First-principles data

crystal  space group  system  theory  remark  result
orthorhombic GeSe  -  Sr incorporated on the Ge sublattice  HSE06  -  only stable charge state 0.00 e
aqueous-phase [Cd(C₂H₄NO₂)(OH)(H₂O)₄]  -  octahedral, singlet, ligand bound by 1 amine N; ligand, in any protonation state: glycinate  B3LYP-D4/C-PCM with no outer waters  -  length of the O–H bond to the most positive H atom 0.971 angstrom; zero-point energy 465.0 kJ/mol; ligancy of Cd 6
the gas-phase ligand exchange RuOF4 + SiH(CH3)3 → RuH(O)F3 + SiF(CH3)3  -  -  transition-state theory with Eckart tunneling on PBE0-D3(BJ)//ωB97X-D3(BJ)  not checked against measurements; a lower saddle may exist  decadic logarithm of the reaction rate constant in cm³ per molecule per second at 100 °C in the high-pressure limit -17.8; decadic logarithm of the reaction rate constant in cm³ per molecule per second at 200 °C in the high-pressure limit -17.1; decadic logarithm of the reaction rate constant in cm³ per molecule per second at 300 °C in the high-pressure limit -16.7; decadic logarithm of the reaction rate constant in cm³ per molecule per second at 400 °C in the high-pressure limit -16.3
amorphous Ga-Zn-O with Ga:Zn = 5:1  -  O atom (bonded to 3 Ga; 3.09 Å from the defect) at an O vacancy (charge 0; the missing O was bonded to 3 Ga; nearest metals Ga at 1.5 Å, Ga at 1.7 Å, Ga at 2.9 Å, Ga at 3.0 Å and Zn at 3.5 Å)  LAK on r²SCAN geometries  such values missed their lab check; a learned potential made the glass  ¹⁷O quadrupolar coupling constant C_Q 4.67 MHz
manganese replacing aluminum at a Σ9 (221)/[11̄0] symmetrical tilt grain boundary in RuAl with the CsCl structure  -  1.25 solute atoms per nm²  r²SCAN  the solute's site lies off the boundary plane  minimum Mn–Ru separation 2.51 angstrom; minimum Mn–Al separation 2.71 angstrom; net Bader charge of the Mn solute atom 0.69 e; grain boundary expansion relative to the clean boundary, measured along the boundary normal 0.00 angstrom; local magnetic moment on the Mn solute 3.32 Bohr magnetons
a shorted capacitor of wurtzite Al0.86B0.14N (0001) between Ta-ended TaN(111) electrodes  -  8 cation planes thick, ordered alloy with zigzag chains of the rarer cation, rock-salt TaN strained to fit the film, single domain, planes counted from the interface that the polarization points away from  r²SCAN+rVV10  not checked against measurements; an interface reacted  out-of-plane component of the cation–anion relative polar displacement for cation layer 1 0.56 angstrom; out-of-plane component of the cation–anion relative polar displacement for cation layer 2 0.57 angstrom; out-of-plane component of the cation–anion relative polar displacement for cation layer 3 0.56 angstrom; out-of-plane component of the cation–anion relative polar displacement for cation layer 4 0.56 angstrom; out-of-plane component of the cation–anion relative polar displacement for cation layer 5 0.56 angstrom; out-of-plane component of the cation–anion relative polar displacement for cation layer 6 0.56 angstrom
interstitial La atom in borosilicate glass with a B:Si ratio of 4:15  -  charge +2, Fermi level at mid-gap, mean over cells' lowest sites  HSE06 on r²SCAN geometries  not checked against measurements; the glass is a bond-switching model  solution energy (atomic La reference) -4.50 eV
gas-phase ligand exchange between TaH₂(CH₃O)₃ and AlH₃ to form TaH₃(CH₃O)₂ and AlH₂(CH₃O)  -  -  PW6B95-D3(BJ)//ωB97X-D3(BJ)  not checked against measurements; the saddle lies below the separated products  activation enthalpy at 298 K relative to the separated reactants on the singlet surface -119.0 kJ/mol
cubic Sc₂O₃  Ia3̄  N incorporated on the O sublattice, net spin 0 μB at charge +1 and 1 μB at charge 0  HISS  a lower electronic state was found; such values missed their lab check  E_abs for hole photoemission to the valence band from q = +1 (vertical) 6.60 eV
hydroxylated α-cristobalite SiO₂(101) (single silanols, 4.9 OH/nm²)  -  band of the rock of CH3 bonded to C (mixed with the C-C stretch of CH3 bonded to C; 2 modes per cell) at the reacting site after the step O-H* + Ru(EtCp)(dmpd) → O-Ru(EtCp)* + Hdmpd (dmpd = 2,4-dimethylpentadienyl), 1.6 nm² cell  rev-vdW-DF2  such values missed their lab check in r2SCAN+rVV10; the product may have lower forms  harmonic freq. (intensity-weighted avg.) 1048 cm-1
uncoated rutile-phase SnO₂(110)  -  ordered monolayer of the sulfonic acid C18H38O3S (R-SO3H → RSO3* + H*, R = octadecyl, H* on a surface anion), 3.11 molecules per nm², 2 per cell  rev-vdW-DF2  not checked against measurements; sensitive to the slab's thickness  grafting energy per molecule from the vapour onto the ungrafted surface (favourable when negative) -4.03 eV; reaction energy per unit area relative to the uncoated surface and gas-phase molecules (negative = favorable) -12.5 eV/nm²
amorphous oxide with a metal composition of In:Ga:Zn = 3:2:1  -  In atom (bonded to 6 O; 3.95 Å from the defect) at an O vacancy holding one H (charge +1; as H on metal; the missing O was bonded to 1 In, 1 Ga and 1 Zn; nearest metals Ga at 1.8 Å, Zn at 1.9 Å, In at 2.3 Å, Ga at 3.2 Å and Ga at 3.5 Å)  r²SCAN  such values missed their lab check, which had only other elements; a learned potential made the glass  ¹¹⁵In C_Q -158 MHz; asymmetry parameter η of the electric field gradient tensor 0.84